First-principles data

(32-52) twin boundary in WC-type WC by PBEsol + Landauer transport (remark: the same calculation in r2SCAN missed its lab check on pure metals' clean boundaries) → specific resistance 5.08 fΩ m², mean probability of electron backscattering at the interface 60.9 %, Landauer conductance per unit cross-sectional area 0.1198 ×10¹⁵ S/m²
asymmetric (-1 0 -2)/(-3 0 -1) grain boundary of C54 TiSi2 with 38° misorientation, with a the shortest axis and c the longest by PBEsol + Landauer transport (remark: the same calculation in r2SCAN missed its lab check on pure metals' clean boundaries; a form of nearly equal energy has another resistance) → specific resistance 2.13 fΩ m², 1 − T̄ for electrons incident from the (-1 0 -2) grain (T̄ = mean transmission probability) 55.4 %, 1 − T̄ for electrons incident from the (-3 0 -1) grain (T̄ = mean transmission probability) 59.2 %, Landauer conductance per unit cross-sectional area 0.2687 ×10¹⁵ S/m²
the bcc W(110) / 7 atomic planes of Ta-terminated rock-salt TaN(111) / fcc Cu(111) junction, listed from the bottom up, matched at 10:9:12 surface cells, strained by up to 4.1%, each crystal's close-packed rows turned from the last one's by 0° then 29° by r2SCAN + Landauer transport (remark: this method missed its lab check on sharp joins of pure metals; an idealized interface; a lower structure may exist) → specific resistance 3.38 fΩ m², mean probability of electron backscattering into the lower W for incidence from that side 73.0 %, average reflection probability R for electrons incident from the upper Cu side 79.7 %, Landauer conductance per unit cross-sectional area 0.2259 ×10¹⁵ S/m²
Ru(0001)/a-TaN/Ru(0001) sandwich with a roughly 15 Å melt-quenched TaN layer between hcp Ru electrodes, the lowest in energy of 3 small samples, listed from the bottom up, close-packed rows parallel by PBEsol + Landauer transport (remark: the same calculation in r2SCAN missed its lab check on sharp joins of pure metals; a learned potential made the glass) → specific resistance 6.87 fΩ m², mean probability of electron backscattering at the interface 92.0 %, Landauer conductance per unit cross-sectional area 0.1339 ×10¹⁵ S/m²